{"compound": "gallium(III) nitride (GaN)", "system": "vacancy-boron pair (V_Ga–B_Ga), charge 0, spin 3/2, about C1 symmetry, nucleus: Ga with 4 N at 1.92 to 1.99 Å, 3.62 Å from the atom with the most spin", "method": "DD-PBE0 on HSE06 geometries", "remark": "the isotropic part lacks core polarization", "isotropic ⁶⁹Ga hyperfine coupling a [MHz]": -32.9, "axial ⁶⁹Ga hyperfine coupling b (A∥ = a + 2b) [MHz]": 0.24}
{"compound": "IGZO (InGaZnO4)", "space_group": "P2/m", "system": "fluorine-aluminum pair (F_i–Al_Ga), Ga and Zn ordered in rows, charge 0, spin 1/2, about C1 symmetry, nucleus: Ga with 5 O at 1.87 to 2.14 Å, 3.44 Å from the atom with the most spin", "method": "PBEsol on HSE06 geometries", "remark": "the isotropic part lacks core polarization", "isotropic ⁶⁹Ga hyperfine coupling a [MHz]": -31.6, "axial ⁶⁹Ga hyperfine coupling b (A∥ = a + 2b) [MHz]": 1.24}
{"compound": "monoclinic gallium(III) oxide", "system": "substitutional arsenic impurity at the oxygen site (As_O), charge 0, spin 1/2, on the O site with 3 Ga at a mean 1.91 Å, about Cs symmetry, nucleus: Ga with 3 O at 1.83 to 1.84 Å and 1 As at 2.26 Å, 2.26 Å from the atom with the most spin", "method": "PBEsol on HSE06 geometries", "remark": "this charge is never the stable one; the isotropic part lacks core polarization", "isotropic ⁶⁹Ga hyperfine coupling a [MHz]": -48.1, "axial ⁶⁹Ga hyperfine coupling b (A∥ = a + 2b) [MHz]": 3.29}
{"compound": "zinc-blende GaAs", "space_group": "F-43m", "system": "O on As's site next to a vacancy of Ga, charge -1, spin 1/2, about Cs symmetry, nucleus: Ga with 4 As at 2.46 to 2.50 Å, 2.47 Å from the atom with the most spin, mean of 2 alike", "method": "PBEsol on HSE06 geometries", "remark": "the isotropic part lacks core polarization", "isotropic ⁶⁹Ga hyperfine coupling a [MHz]": 42.7, "axial ⁶⁹Ga hyperfine coupling b (A∥ = a + 2b) [MHz]": 8.75}